Computed values

When La3RhGa [#12] is calculated with DFT (r2SCAN), the first-neighbor distance r(Ga–Ga) is 2.62 Å and the shortest La–Rh bond length is 2.71 Å. When Cs2K2PuO6 [C2/m] is calculated with DFT (r2SCAN), the shortest Pu–O bond length is 1.96 Å, the shortest K–O bond length is 2.69 Å and the shortest Cs–O bond length is 2.95 Å. When C22H36N2O8S2 [#2] is calculated with r2SCAN+rVV10, the shortest H–N bond length is 1.03 Å, the shortest C–H bond length is 1.08 Å, the first-neighbor distance r(C–C) is 1.38 Å, the shortest C–O bond length is 1.42 Å and the shortest O–S bond length is 1.46 Å. We ran DFT (r2SCAN) on KPb2P5O15 [#7] and found that its shortest P–O bond length is 1.48 Å, its shortest Pb–O bond length is 2.44 Å and its shortest K–O bond length is 2.75 Å.